DFT results

## amorphous Ga-Zn mixed oxide with a molar Ga-to-Zn ratio of 5:1, Zn atom (neighbours O at 1.86, 1.98, 2.03 and 2.08 Å; nearest metal Ga at 2.67 Å; 4.87 Å from the defect) at an O vacancy holding one H (charge 0; as H on metal; the missing O was bonded to 3 Ga; nearest metals Ga at 1.6 Å, Ga at 1.8 Å, Ga at 2.0 Å, Ga at 3.5 Å and Ga at 3.5 Å)
LAK on r2SCAN geometries results
remark: not checked against measurements; a learned potential made the glass; the structure isn't a minimum in HSE06; the isotropic part lacks core polarization; this form is never the stable one in HSE06
isotropic ⁶⁷Zn hyperfine coupling constant: 13.4 MHz
smallest-magnitude ⁶⁷Zn A-tensor principal component: 12.5 MHz
zinc-67 principal hyperfine parameter A of intermediate magnitude: 12.9 MHz
largest-magnitude ⁶⁷Zn A-tensor principal component: 14.7 MHz

## amorphous InGaZnO4 of low density (5.24 g/cm³), Zn atom (neighbours O at 1.88 and 2.19 Å; H at 1.68 Å; nearest metal Ga at 2.54 Å; 1.68 Å from the defect) at an O vacancy holding one H (charge 0; as H on metal; the missing O was bonded to 1 In and 2 Zn; nearest metals Zn at 1.9 Å, In at 2.4 Å, Zn at 2.9 Å, Ga at 3.1 Å and Ga at 3.4 Å)
LAK on r2SCAN geometries results
remark: not checked against measurements; a learned potential made the glass; the structure isn't a minimum in HSE06; the isotropic part lacks core polarization; this form is never the stable one in HSE06
isotropic ⁶⁷Zn hyperfine coupling constant: 333 MHz
smallest-magnitude ⁶⁷Zn A-tensor principal component: 317 MHz
zinc-67 principal hyperfine parameter A of intermediate magnitude: 320 MHz
largest-magnitude ⁶⁷Zn A-tensor principal component: 361 MHz

## a-In–Ga–Zn–O with cation ratio In:Ga:Zn = 1:1:2, Zn atom (neighbours O at 1.84, 1.85 and 2.06 Å; nearest metal In at 2.81 Å; 1.91 Å from the defect) at an O vacancy (charge +1; the missing O was bonded to 3 In and 1 Zn; nearest metals Zn at 1.9 Å, In at 2.1 Å, In at 2.4 Å, In at 2.7 Å and Zn at 3.6 Å)
r2SCAN results
remark: not checked against measurements; a learned potential made the glass; it may ionize in a larger cell; the isotropic part lacks core polarization; this form is never the stable one in HSE06
isotropic ⁶⁷Zn hyperfine coupling constant: 28.8 MHz
smallest-magnitude ⁶⁷Zn A-tensor principal component: 20.1 MHz
zinc-67 principal hyperfine parameter A of intermediate magnitude: 27.9 MHz
largest-magnitude ⁶⁷Zn A-tensor principal component: 38.3 MHz

## a-In–Ga–Zn–O with cation ratio In:Ga:Zn = 5:1:6, Zn atom (neighbours O at 1.99, 1.99, 2.00 and 2.05 Å; H at 1.96 Å; nearest metal Ga at 2.77 Å; 1.96 Å from the defect) at an O vacancy holding two H (charge +1; as two H on metals; the missing O was bonded to 4 Zn; nearest metals Zn at 1.8 Å, Zn at 1.9 Å, Zn at 1.9 Å, Zn at 2.1 Å and Ga at 3.5 Å)
r2SCAN results
remark: a learned potential made the glass; the structure isn't a minimum in HSE06; the isotropic part lacks core polarization; this form is never the stable one in HSE06
isotropic ⁶⁷Zn hyperfine coupling constant: -10.8 MHz
smallest-magnitude ⁶⁷Zn A-tensor principal component: -6.8 MHz
zinc-67 principal hyperfine parameter A of intermediate magnitude: -9.1 MHz
largest-magnitude ⁶⁷Zn A-tensor principal component: -16.6 MHz

## amorphous In-Zn mixed oxide with a molar In-to-Zn ratio of 1:3, Zn atom (neighbours O at 1.94, 1.98 and 2.04 Å; nearest metal Zn at 2.82 Å; 1.9 Å from the defect) with the most spin in its sphere at an O vacancy (charge +1; the missing O was bonded to 1 In and 3 Zn; nearest metals Zn at 1.9 Å, Zn at 1.9 Å, Zn at 2.5 Å, In at 2.6 Å and In at 3.3 Å)
HSE06 on r2SCAN geometries results
remark: not checked against measurements; a learned potential made the glass; it may ionize in a larger cell; the isotropic part lacks core polarization; this form is never the stable one in HSE06
isotropic ⁶⁷Zn hyperfine coupling constant: 244 MHz
smallest-magnitude ⁶⁷Zn A-tensor principal component: 235 MHz
zinc-67 principal hyperfine parameter A of intermediate magnitude: 237 MHz
largest-magnitude ⁶⁷Zn A-tensor principal component: 260 MHz

## amorphous In-Zn mixed oxide with a molar In-to-Zn ratio of 1:1, Zn atom (neighbours O at 1.94, 1.99, 2.07 and 2.21 Å; H at 1.78 Å; nearest metal In at 3.05 Å; 1.78 Å from the defect) at interstitial H (charge 0; as H on metal; nearest metals Zn at 1.7 Å, Zn at 1.8 Å, In at 2.4 Å, Zn at 3.2 Å and In at 3.3 Å)
HSE06 on r2SCAN geometries results
remark: a learned potential made the glass; the structure isn't a minimum in HSE06; the isotropic part lacks core polarization; this form is never the stable one in HSE06
isotropic ⁶⁷Zn hyperfine coupling constant: -55.0 MHz
smallest-magnitude ⁶⁷Zn A-tensor principal component: -44.9 MHz
zinc-67 principal hyperfine parameter A of intermediate magnitude: -51.4 MHz
largest-magnitude ⁶⁷Zn A-tensor principal component: -68.6 MHz

## amorphous Ga-Zn oxide (Ga:Zn = 1:1), Zn atom (neighbours O at 1.93, 1.94, 1.96 and 2.28 Å; nearest metal Zn at 2.84 Å; 2.06 Å from the defect) at an O vacancy (charge +1; the missing O was bonded to 1 Ga and 3 Zn; nearest metals Zn at 1.9 Å, Zn at 2.0 Å, Zn at 2.1 Å, Ga at 2.1 Å and Ga at 3.2 Å)
LAK on r2SCAN geometries results
remark: not checked against measurements; a learned potential made the glass; the isotropic part lacks core polarization; this form is never the stable one in HSE06
isotropic ⁶⁷Zn hyperfine coupling constant: 55.5 MHz
smallest-magnitude ⁶⁷Zn A-tensor principal component: 50.8 MHz
zinc-67 principal hyperfine parameter A of intermediate magnitude: 52.2 MHz
largest-magnitude ⁶⁷Zn A-tensor principal component: 63.3 MHz

## amorphous Ga-Zn mixed oxide with a molar Ga-to-Zn ratio of 1:2, Zn atom (neighbours O at 1.95, 2.02, 2.03 and 2.06 Å; nearest metal Zn at 3.02 Å; 4.21 Å from the defect) at an O vacancy (charge +1; the missing O was bonded to 1 Ga and 2 Zn; nearest metals Ga at 1.8 Å, Zn at 2.1 Å, Zn at 2.3 Å, Zn at 3.2 Å and Ga at 3.4 Å)
LAK on r2SCAN geometries results
remark: not checked against measurements; a learned potential made the glass; it may ionize in a larger cell; the isotropic part lacks core polarization; this form is never the stable one in HSE06
isotropic ⁶⁷Zn hyperfine coupling constant: 34.0 MHz
smallest-magnitude ⁶⁷Zn A-tensor principal component: 33.1 MHz
zinc-67 principal hyperfine parameter A of intermediate magnitude: 33.5 MHz
largest-magnitude ⁶⁷Zn A-tensor principal component: 35.4 MHz

## a-In–Ga–Zn–O with cation ratio In:Ga:Zn = 1:3:2, Zn atom (neighbours O at 1.88, 1.92 and 2.03 Å; nearest metal Ga at 2.85 Å; 2.11 Å from the defect) at an O vacancy (charge +1; the missing O was bonded to 2 In and 2 Zn; nearest metals In at 2.0 Å, Zn at 2.1 Å, Zn at 2.3 Å, In at 2.8 Å and Zn at 3.2 Å)
r2SCAN results
remark: not checked against measurements; a learned potential made the glass; the isotropic part lacks core polarization; this form is never the stable one in HSE06
isotropic ⁶⁷Zn hyperfine coupling constant: 52.1 MHz
smallest-magnitude ⁶⁷Zn A-tensor principal component: 47.0 MHz
zinc-67 principal hyperfine parameter A of intermediate magnitude: 49.8 MHz
largest-magnitude ⁶⁷Zn A-tensor principal component: 59.5 MHz

## amorphous Ga-Zn oxide (Ga:Zn = 2:1), Zn atom (neighbours O at 1.93, 1.94 and 2.03 Å; nearest metal Ga at 2.64 Å; 3.05 Å from the defect) at an O vacancy holding one H (charge 0; as H on metal; the missing O was bonded to 2 Ga and 1 Zn; nearest metals Ga at 1.9 Å, Ga at 2.0 Å, Zn at 2.1 Å, Ga at 2.6 Å and Zn at 3.1 Å)
r2SCAN results
remark: not checked against measurements; a learned potential made the glass; the isotropic part lacks core polarization; this form is never the stable one in HSE06
isotropic ⁶⁷Zn hyperfine coupling constant: 179 MHz
smallest-magnitude ⁶⁷Zn A-tensor principal component: 167 MHz
zinc-67 principal hyperfine parameter A of intermediate magnitude: 171 MHz
largest-magnitude ⁶⁷Zn A-tensor principal component: 198 MHz

## amorphous In-Ga-Zn oxide (In:Ga:Zn = 5:1:3), Zn atom (neighbours O at 1.92, 1.93 and 1.94 Å; nearest metal Zn at 2.89 Å; 2.0 Å from the defect) at an O vacancy (charge +1; the missing O was bonded to 2 In and 2 Zn; nearest metals Zn at 2.0 Å, Zn at 2.0 Å, In at 2.5 Å, In at 2.7 Å and Zn at 2.8 Å)
r2SCAN results
remark: not checked against measurements; a learned potential made the glass; it may ionize in a larger cell; the isotropic part lacks core polarization; this form is never the stable one in HSE06
isotropic ⁶⁷Zn hyperfine coupling constant: 83.0 MHz
smallest-magnitude ⁶⁷Zn A-tensor principal component: 75.0 MHz
zinc-67 principal hyperfine parameter A of intermediate magnitude: 79.0 MHz
largest-magnitude ⁶⁷Zn A-tensor principal component: 95.0 MHz

## a-In–Ga–Zn–O with cation ratio In:Ga:Zn = 1:1:4, Zn atom (neighbours O at 1.98, 2.02, 2.08 and 2.24 Å; nearest metal Zn at 2.96 Å; 1.9 Å from the defect) at an O vacancy (charge +1; the missing O was bonded to 3 Zn; nearest metals Zn at 1.9 Å, Zn at 1.9 Å, Zn at 2.5 Å, Zn at 3.0 Å and Zn at 3.0 Å)
HSE06 on r2SCAN geometries results
remark: not checked against measurements; a learned potential made the glass; it may ionize in a larger cell; the isotropic part lacks core polarization; this form is never the stable one in HSE06
isotropic ⁶⁷Zn hyperfine coupling constant: 176 MHz
smallest-magnitude ⁶⁷Zn A-tensor principal component: 169 MHz
zinc-67 principal hyperfine parameter A of intermediate magnitude: 171 MHz
largest-magnitude ⁶⁷Zn A-tensor principal component: 188 MHz

## a-In–Ga–Zn–O with cation ratio In:Ga:Zn = 4:1:1, Zn atom (neighbours O at 1.87, 1.91 and 1.93 Å; nearest metal In at 3.05 Å; 1.96 Å from the defect) at an O vacancy holding one H (charge 0; as H on metal; the missing O was bonded to 1 In and 2 Ga; nearest metals In at 1.9 Å, Zn at 2.0 Å, In at 2.4 Å, In at 2.5 Å and Ga at 3.4 Å)
r2SCAN results
remark: not checked against measurements; a learned potential made the glass; the structure isn't a minimum in HSE06; the isotropic part lacks core polarization; this form is never the stable one in HSE06
isotropic ⁶⁷Zn hyperfine coupling constant: 7.4 MHz
smallest-magnitude ⁶⁷Zn A-tensor principal component: 0.7 MHz
zinc-67 principal hyperfine parameter A of intermediate magnitude: 3.2 MHz
largest-magnitude ⁶⁷Zn A-tensor principal component: 18.3 MHz

## amorphous In-Zn mixed oxide with a molar In-to-Zn ratio of 1:2, Zn atom (neighbours O at 1.94, 1.97, 2.00 and 2.14 Å; H at 1.97 Å; nearest metal Zn at 2.86 Å; 1.97 Å from the defect) at interstitial H (charge 0; as H on metal; nearest metals Zn at 1.8 Å, Zn at 2.0 Å, In at 2.2 Å, Zn at 3.1 Å and Zn at 3.1 Å)
HSE06 on r2SCAN geometries results
remark: a learned potential made the glass; the structure isn't a minimum in HSE06; the isotropic part lacks core polarization; this form is never the stable one in HSE06
isotropic ⁶⁷Zn hyperfine coupling constant: -35.9 MHz
smallest-magnitude ⁶⁷Zn A-tensor principal component: -31.6 MHz
zinc-67 principal hyperfine parameter A of intermediate magnitude: -34.8 MHz
largest-magnitude ⁶⁷Zn A-tensor principal component: -41.5 MHz

## amorphous In-Ga-Zn oxide (In:Ga:Zn = 1:3:6), Zn atom (neighbours O at 1.97, 1.97, 1.99 and 2.08 Å; nearest metal Zn at 3.09 Å; 4.59 Å from the defect) at an O vacancy (charge +1; the missing O was bonded to 2 Ga and 2 Zn; nearest metals Ga at 1.9 Å, Zn at 2.4 Å, Zn at 2.4 Å, Ga at 2.7 Å and Ga at 3.5 Å)
HSE06 on r2SCAN geometries results
remark: not checked against measurements; a learned potential made the glass; the isotropic part lacks core polarization; this form is never the stable one in HSE06
isotropic ⁶⁷Zn hyperfine coupling constant: 6.8 MHz
smallest-magnitude ⁶⁷Zn A-tensor principal component: 6.2 MHz
zinc-67 principal hyperfine parameter A of intermediate magnitude: 6.5 MHz
largest-magnitude ⁶⁷Zn A-tensor principal component: 7.6 MHz

## amorphous In-Ga-Zn oxide (In:Ga:Zn = 3:1:2), Zn atom (neighbours O at 1.95, 1.99, 2.03 and 2.06 Å; H at 1.72 Å; nearest metal Zn at 2.84 Å; 1.72 Å from the defect) at interstitial H (charge 0; as H on metal; nearest metals Zn at 1.7 Å, Zn at 1.9 Å, Zn at 2.7 Å, In at 3.0 Å and Zn at 3.1 Å)
HSE06 on r2SCAN geometries results
remark: a learned potential made the glass; the structure isn't a minimum in HSE06; the isotropic part lacks core polarization; this form is never the stable one in HSE06
isotropic ⁶⁷Zn hyperfine coupling constant: -2.0 MHz
smallest-magnitude ⁶⁷Zn A-tensor principal component: -7.3 MHz
zinc-67 principal hyperfine parameter A of intermediate magnitude: -15.6 MHz
largest-magnitude ⁶⁷Zn A-tensor principal component: 17.0 MHz

## amorphous Ga-Zn mixed oxide with a molar Ga-to-Zn ratio of 1:5, Zn atom (neighbours O at 1.97, 1.97 and 2.27 Å; nearest metal Zn at 2.62 Å; 1.92 Å from the defect) with the most spin in its sphere at an O vacancy holding one H (charge 0; as H on metal; the missing O was bonded to 4 Zn; nearest metals Zn at 1.9 Å, Zn at 1.9 Å, Zn at 1.9 Å, Zn at 2.7 Å and Zn at 2.9 Å)
LAK on r2SCAN geometries results
remark: not checked against measurements; a learned potential made the glass; it may ionize in a larger cell; the isotropic part lacks core polarization; this form is never the stable one in HSE06
isotropic ⁶⁷Zn hyperfine coupling constant: 382 MHz
smallest-magnitude ⁶⁷Zn A-tensor principal component: 369 MHz
zinc-67 principal hyperfine parameter A of intermediate magnitude: 373 MHz
largest-magnitude ⁶⁷Zn A-tensor principal component: 403 MHz

## a-In–Ga–Zn–O with cation ratio In:Ga:Zn = 4:2:3, Zn atom (neighbours O at 1.92, 1.96, 1.99 and 2.02 Å; nearest metal Ga at 3.07 Å; 2.33 Å from the defect) at an O vacancy (charge +1; the missing O was bonded to 1 In, 1 Ga and 1 Zn; nearest metals Ga at 1.9 Å, Zn at 2.3 Å, In at 2.6 Å, Zn at 3.0 Å and In at 3.5 Å)
r2SCAN results
remark: not checked against measurements; a learned potential made the glass; it may ionize in a larger cell; the isotropic part lacks core polarization; this form is never the stable one in HSE06
isotropic ⁶⁷Zn hyperfine coupling constant: -7.0 MHz
smallest-magnitude ⁶⁷Zn A-tensor principal component: -3.0 MHz
zinc-67 principal hyperfine parameter A of intermediate magnitude: -8.2 MHz
largest-magnitude ⁶⁷Zn A-tensor principal component: -9.6 MHz

## a-In–Ga–Zn–O with cation ratio In:Ga:Zn = 1:4:1, Zn atom (neighbours O at 1.92, 1.98, 2.02 and 2.04 Å; nearest metal Ga at 2.89 Å; 4.64 Å from the defect) at an O vacancy holding two H (charge +1; as H2; the missing O was bonded to 3 Ga; nearest metals Ga at 1.9 Å, Ga at 2.4 Å, Ga at 2.8 Å, Ga at 3.0 Å and Ga at 3.2 Å)
r2SCAN results
remark: not checked against measurements; a learned potential made the glass; the isotropic part lacks core polarization; this form is never the stable one in HSE06
isotropic ⁶⁷Zn hyperfine coupling constant: 10.6 MHz
smallest-magnitude ⁶⁷Zn A-tensor principal component: 10.1 MHz
zinc-67 principal hyperfine parameter A of intermediate magnitude: 10.5 MHz
largest-magnitude ⁶⁷Zn A-tensor principal component: 11.3 MHz

## amorphous In-Zn mixed oxide with a molar In-to-Zn ratio of 1:5, Zn atom (neighbours O at 1.95, 1.98, 2.01 and 2.26 Å; nearest metal Zn at 2.83 Å; 2.08 Å from the defect) at an O vacancy (charge +1; the missing O was bonded to 2 In and 2 Zn; nearest metals In at 2.0 Å, Zn at 2.1 Å, In at 2.5 Å, Zn at 2.6 Å and Zn at 3.4 Å)
LAK on r2SCAN geometries results
remark: not checked against measurements; a learned potential made the glass; it may ionize in a larger cell; the isotropic part lacks core polarization; this form is never the stable one in HSE06
isotropic ⁶⁷Zn hyperfine coupling constant: 10.6 MHz
smallest-magnitude ⁶⁷Zn A-tensor principal component: 8.9 MHz
zinc-67 principal hyperfine parameter A of intermediate magnitude: 10.0 MHz
largest-magnitude ⁶⁷Zn A-tensor principal component: 12.8 MHz

## a-In–Ga–Zn–O with cation ratio In:Ga:Zn = 1:2:1, Zn atom (neighbours O at 1.96, 1.96, 1.99 and 2.07 Å; nearest metal Ga at 3.00 Å; 4.67 Å from the defect) at an O vacancy (charge +1; the missing O was bonded to 1 In and 2 Ga; nearest metals Ga at 1.8 Å, Ga at 2.3 Å, In at 3.3 Å, In at 3.3 Å and Ga at 3.5 Å)
LAK on r2SCAN geometries results
remark: not checked against measurements; a learned potential made the glass; the isotropic part lacks core polarization; this form is never the stable one in HSE06
isotropic ⁶⁷Zn hyperfine coupling constant: 21.7 MHz
smallest-magnitude ⁶⁷Zn A-tensor principal component: 20.7 MHz
zinc-67 principal hyperfine parameter A of intermediate magnitude: 21.0 MHz
largest-magnitude ⁶⁷Zn A-tensor principal component: 23.2 MHz

## amorphous In-Ga-Zn oxide (In:Ga:Zn = 2:1:3), Zn atom (neighbours O at 1.85, 1.95 and 2.01 Å; nearest metal Zn at 3.03 Å; 3.72 Å from the defect) at an O vacancy holding one H (charge 0; as H on metal; the missing O was bonded to 3 In and 1 Zn; nearest metals In at 2.0 Å, In at 2.1 Å, Zn at 2.4 Å, Zn at 3.2 Å and Zn at 3.2 Å)
HSE06 on r2SCAN geometries results
remark: not checked against measurements; a learned potential made the glass; it may ionize in a larger cell; the isotropic part lacks core polarization; this form is never the stable one in HSE06
isotropic ⁶⁷Zn hyperfine coupling constant: 138 MHz
smallest-magnitude ⁶⁷Zn A-tensor principal component: 129 MHz
zinc-67 principal hyperfine parameter A of intermediate magnitude: 133 MHz
largest-magnitude ⁶⁷Zn A-tensor principal component: 152 MHz